monoclinic AlInN2 (space group P2_1/m) by r2SCAN+rVV10 → density of states within about 0.2 eV of the Fermi level 0.189 states/eV per atom
hexagonal V2GaSi (space group P6_3/mmc) by DFT-PBEsol → density of states within about 0.2 eV of the Fermi level 0.852 states/eV per atom, shear modulus (Hill average) 54.08 GPa, Young's modulus (Hill average) 143.3 GPa, elastic constant C11 163.9 GPa, elastic constant C12 110.2 GPa, elastic constant C13 125.3 GPa